- HfZr$_{2}$CN$_{2}$ in C2/m, -0.5% (001) biaxial strain: PBEsol d$_{max}$ from Hf to its first coordination shell 2.294 angstrom, strain perpendicular to the (001) plane 0.342 %
- titanium tin sulfide (TiSnS$_{4}$) in P3m1, uniaxial [11$\bar{2}$0] strain of -0.75%: vdW-DF-C09 direction-averaged hole mass m$_{h}$ (harmonic mean) 0.224 mₑ
- Cs2Fe2As2O9 in P-1: PBE+U magnetic moment per atom 0.0 μB per atom
- MoReSSe3 in P3m1, at 2 GPa: LDA computed energy gap 0.0 eV
- TaAsCl in R3m: PBE+D3(BJ) ΔH$_{f}$ -0.5 eV atom⁻¹
- indium oxide bromide (InOBr) in Pmmn: GW (G0W0@PBE) computed energy gap 3.4 eV
- Cr$_{3}$NiB$_{2}$C in Cmcm: PBE cell parameter a 3.038 angstrom, lattice parameter b 7.824 angstrom, c-axis lattice parameter 10.05 angstrom
- ordered ZnCl$_{1.5}$Br$_{0.5}$ in P$\bar{6}$m2: PBEsol+D3(BJ) (remark: without LO-TO splitting) highest phonon wavenumber at q = 0 (without LO–TO splitting) 297 cm^-1